When a C atom (in C10H8Ru; bonded to H, 2 C and Ru; C-C 1.42 to 1.43 Å, C-Ru 2.18 Å; one of 4 alike) of reacted RuCp2 (split into C10H8Ru (on Ir) and 2 × H (on Ir)) on bare Ir(111) (coverage 0.98 per nm²) is calculated with r2SCAN ΔSCF on r2SCAN+rVV10 geometries (remark: not checked against measurements; other products may be lower; a charge-transfer final state, so the main line may lie higher), the EB(C 1s) + Φ(adsorbate-free surface) − EB(C 1s, C bonded to H, 2 C and Ru in RuCp2 gas) is 0.58 eV and the final-state (screening) part of the C 1s shift (relative to C bonded to H, 2 C and Ru in gaseous RuCp2, after adding the adsorbate-free surface's work function) is -2.00 eV.
When the breaking of the Ga-N bond in a cluster model of GaN, Ga(OH)2(H2O)-NH2, on reaction with OH⁻ in the aqueous phase (hydrolysis in 1 M etchant with 3 extra explicit solvent waters) is calculated with LC-ωPBE-D3(BJ)/SMD//B3LYP-D4 (remark: this method missed its lab check; the metal has fewer neighbors than in many solids, so may react far more easily than its film; the metal may hold too few waters; ωB97M-V's barriers on metals are below measured ones), the overall free-energy barrier ΔG‡ (25 °C, largest climb from the reactants or any earlier minimum) is 10.8 kJ/mol and the log10 of the reaction rate per bond in 1/s from the Eyring equation at 25 °C with 1 M etchant is 10.9.
We ran harmonic transition-state theory on rev-vdW-DF2 on O atom transfer from adsorbed WO2F to the Si-terminated (112) surface of tetragonal WSi2, leaving WOF* (remark: this method missed its lab check on barriers; the surface itself rearranges; the saddle has no imaginary mode on a rigid slab; the barrier may be too low, as DFT didn't follow the whole path) and found that its base-10 logarithm of the per-site reverse rate constant in s⁻¹ at 300 °C and unit coverages is 3.5.
When a vacancy of Si in zinc-blende SiGe (F-43m) (an ordered alloy, net spin 3 μB at charge -1 and 2 μB at charge -2) is calculated with HSE (remark: the spin is unsure; such values missed their lab check), the Franck–Condon relaxation energy in charge state -1 after a vertical transition from charge state -2 is 0.19 eV, the Huang-Rhys parameter for charge state -1, from the relaxed geometry of charge state -2 is 15, the effective harmonic phonon energy of the q = -1 potential energy curve in the -1/-2 configuration coordinate diagram is 13 meV, the Franck–Condon relaxation energy in charge state -2 after a vertical transition from charge state -1 is 0.14 eV, the Huang-Rhys parameter for charge state -2, from the relaxed geometry of charge state -1 is 12 and the effective harmonic phonon energy of the q = -2 potential energy curve in the -1/-2 configuration coordinate diagram is 12 meV.
We ran RPBE//rev-vdW-DF2 on the reaction cyclo[CH2CH2CH2CH2CHCH]* → cyclo[CH2CH2CH2CHCHCH]* + H* on Si-terminated tetragonal MoSi2(112) and found that its activation energy from the adsorbed reactant is 0.73 eV and its transition-state energy relative to the gas-phase reactant is 0.46 eV.
When a pair of neutral Ne and Y atoms in vacuum (lowest-energy state found, zero impact parameter, as a function of c.m. collision energy) is calculated with scalar-relativistic CCSD(T) (remark: not checked against measurements), the distance of closest approach r0 at E = 1 eV is 2.092 Å, the distance of closest approach r0 at E = 3 eV is 1.776 Å, the distance of closest approach r0 at E = 10 eV is 1.484 Å, the distance of closest approach r0 at E = 30 eV is 1.211 Å, the distance of closest approach r0 at E = 300 eV is 0.683 Å and the distance of closest approach r0 at E = 1000 eV is 0.4648 Å.
We ran PBEsol on rescaled r2SCAN geometries on a free-standing 4.05 nm thick (110) film of Cu (Fm-3m) (32 atomic layers, 300 K, current along [1-10]) (remark: not checked against measurements) and found that its width-normalized ballistic conductance is 60.1 G₀/nm, its Sharvin conductance per unit area is 1.15 ×10¹⁵ S/m², its specific ballistic conductance (G/A) divided by its bulk value is 0.976 and its conductivity relative to bulk at the same constant relaxation time is 0.936.
When an O atom (bonded to 1 In, 2 Ga and 1 Zn; 2.83 Å from the defect) at an O vacancy holding one H (charge -1; as H on metal; the missing O was bonded to 3 Ga and 1 Zn; nearest metals Ga at 2.0 Å, Ga at 2.2 Å, Ga at 2.4 Å, Zn at 2.4 Å and Ga at 3.0 Å) in amorphous In-Ga-Zn oxide (In:Ga:Zn = 1:3:2) is calculated with r²SCAN (remark: such values missed their lab check; a learned potential made the glass; it may ionize in a larger cell; metals trap two of the electrons, and in HSE06 such forms are almost never as stable as charge +1; includes a lasting rearrangement of the glass), the C_Q(¹⁷O) is 1.49 MHz and the quadrupolar asymmetry is 0.25.
We ran ωB97X-D3(BJ) on gaseous Ru(allyl)Br(CO)3⁻ (doublet, rearranged, anion of: (allyl)bromotricarbonylruthenium) and found that its zero-point vibrational energy is 2.603 eV.
When an O atom (neighbours Zn at 1.98 Å (which has 3 O), Zn at 2.06 Å (4 O), In at 2.16 Å (5 O), Zn at 2.21 Å (4 O); 1.69 Å from the defect) at an O vacancy (charge +1; the missing O was bonded to 1 In and 3 Zn; nearest metals Zn at 1.6 Å, In at 2.1 Å, Zn at 2.1 Å, Zn at 2.5 Å and Zn at 3.1 Å) in indium zinc oxide (amorphous, 1 In per 3 Zn) is calculated with r²SCAN (remark: not checked against measurements; a learned potential made the glass; it may ionize in a larger cell; this form is never the stable one in HSE06), the ¹⁷O a_iso is -67.5 MHz, the smallest-magnitude principal value of the ¹⁷O hyperfine tensor is -58.1 MHz, the intermediate-magnitude principal component of the oxygen-17 hyperfine interaction is -58.6 MHz and the principal value of A(¹⁷O) with the largest magnitude is -85.7 MHz.
When the gas-phase dissociative electron attachment e⁻ + ScCl3(NHMe2) → ScCl2(NHMe2)⁻ + Cl is calculated with B2GP-PLYP-D3(BJ)//ωB97X-D3(BJ) (remark: not checked against measurements; a ground state's spin is unsure), the thermodynamic threshold (T = 0 K) is 5.29 eV.
When the SiH(GeH3)2-SiH3/OH⁻ etch reaction (SiGe cluster model, Si-Si bond breaking, aqueous) (3 added explicit waters, c(etchant) = 1 mol/L, along the associative path) is calculated with ωB97M-V/SMD//B3LYP-D4 (remark: this method missed its lab check; the change with temperature is unreliable), the overall free-energy barrier ΔG‡ (80 °C, largest climb from the reactants or any earlier minimum) is 72.1 kJ/mol and the log10 of the reaction rate per bond in 1/s from the Eyring equation at 80 °C with 1 M etchant is 2.2.
When the gas-phase reaction HF + Si(NH2)3 → H + SiF(NH2)3 (second reactant: a molecular model of a K centre, which is a threefold Si with an unpaired electron; surface modeled: silicon nitride) is calculated with transition-state theory with Eckart tunneling on r2SCAN-D4//ωB97X-D3(BJ) (remark: not checked against measurements), the log10 k at 100 °C (high-pressure limit, k in cm³ molecule⁻¹ s⁻¹) is -16.3, the log10 k at 200 °C (high-pressure limit, k in cm³ molecule⁻¹ s⁻¹) is -15.7, the log10 k at 300 °C (high-pressure limit, k in cm³ molecule⁻¹ s⁻¹) is -15.3 and the log10 k at 400 °C (high-pressure limit, k in cm³ molecule⁻¹ s⁻¹) is -14.9.
We ran ωB97M-V/C-PCM//B3LYP-D4 on the cleavage of the Si-N bond in Si(OH)F2-NHSiH3 (a Si3N4 model cluster) by aqueous F⁻ (3 added explicit waters, c(etchant) = 1 mol/L, along the associative path) (remark: this method missed its lab check) and found that its ΔG of the reactant complex vs. separated reactants (25 °C) is 9.8 kJ/mol, its G_rel of the 1st TS (Si–O formation with 2-fold H transfer, 25 °C, separated reactants as reference) is 42.3 kJ/mol, its ΔG of the first intermediate (adduct) vs. separated reactants at 25 °C is 10.2 kJ/mol, its ΔG‡ of TS2 (2 H transfers) measured from the separated reactants at 25 °C is 36.1 kJ/mol, its second-intermediate free energy referenced to the free reactants (adduct, 25 °C) is -0.5 kJ/mol and its free-energy change at 25 °C on going from the isolated reactants to the third transition state (formation of the Si-F bond) is 41.2 kJ/mol.
We ran harmonic transition-state theory on RPBE//rev-vdW-DF2 on CNH* decomposition to NH* and C* over Si/Ti-terminated TiSi2(131) (C54 phase, a < b < c) (remark: the surface itself rearranges) and found that its base-10 logarithm of the per-site reverse rate constant in s⁻¹ at 300 °C and unit coverages is -3.6.
When the reaction HfBr3* + F* + HBr(g) → HfBr4* + HF(g) at a top Hf atom (originally bonded to 6 F) on glassy HfF4 (1.39 nm² surface cell) is calculated with rev-vdW-DF2//r2SCAN+rVV10 (remark: not checked against measurements; a state may be metastable; one site of one small amorphous model), the reaction energy for uptake of the ligand is 0.83 eV.
We ran r²SCAN on interstitial H near the Si(001)/Si4O5N2 interface (4.3 Å from interface 1 in a-Si4O5N2, bonded to 1 N for q = +1 and to 1 Si for q = -1) (remark: one site in one model; the same calculation in HSE06 missed its lab check) and found that its disproportionation energy U_eff for 2 D^q → D^(q+1) + D^(q−1), q = 0 is -1.95 eV.
When ZrCl4 on alpha-cristobalite SiO2(101) bearing 4.9 surface F per nm² (0.61 intact molecules per nm²) is calculated with HSE06-D3//r2SCAN+rVV10 (remark: not checked against measurements), the ΔE_ads (negative means binding) is -0.53 eV.
We ran GGA-PBEsol on an Au interstitial defect (Au(i)) in 4H-SiC (lowest-energy state along the hop path) (remark: a rival form or path lies close; not checked against measurements) and found that its V_rel (q = +1, EF = VBM) is 20.9 Å³ and its relaxation volume of the defect with charge +1, electron chemical potential at the CBM is 21.1 Å³.
When gaseous RuCl2(CO)2 (name: dicarbonyldichlororuthenium) is calculated with ωB97M-V without VV10//ωB97X-D3(BJ), the dipole moment is 1.05 D.
We ran HSE06 on r2SCAN+rVV10 geometries on an AbA-BcB-AbA-stacked MoSe2/WSe2/MoSe2 heterotrilayer (site order bottom to top, uppercase = anion, coherently strained layers) (remark: not checked against measurements) and found that its computed band-gap energy is 1.5 eV.
We ran r2SCAN+rVV10 on the reaction SiH4(g) + Cl* → H* + SiH3Cl(g) (exchange with a surface group; the two bonds swap partners) at a surface Si atom on Cl-covered Si(001)-2×1, strained by +3.0% in its plane (2.51 nm² cell) and found that its TS distance between the H and Si atoms that become bonded is 1.62 Å, its TS distance between the Si and Cl atoms that become bonded is 2.49 Å, its TS bond length of the H–Si bond that is cleaved is 1.70 Å, its TS bond length of the Si–Cl bond that is cleaved is 2.47 Å and its νi(TS), lower bound is 304 cm^-1.
We ran ωB97M-V//ωB97X-D3(BJ) on the gas-phase DI channel e⁻ + IrO2I2 → 2e⁻ + IrOI2⁺ + O (remark: not checked against measurements; a ground state's spin is unsure) and found that its thermodynamic threshold (T = 0 K) is 12.30 eV.
We ran r2SCAN+rVV10 on Pca2₁ Hf0.5Zr0.5O2 with Y on 3.12% and Ta on 3.12% of the cation sites (relaxed lattice parameters and positions (zero stress), one Hf15Zr15YTaO64 SQS, no configurational averaging) and found that its effective coordination number of tantalum is 6.6, its average bond length of Ta is 2.046 Å, its effective coordination number of oxygen is 3.4 and its average bond length of O is 2.136 Å.